Calculated properties

Formula	Symmetry	Theory	Remark	Mixing energy relative to SnSi3C2Ge2 and PbSi3C2Ge2 in the Fmm2 structure [meV/atom]
PbSnSi6C4Ge4	Amm2, orthorhombic	LDA	doubtful: it includes the strain energy of another functional's geometry	0.990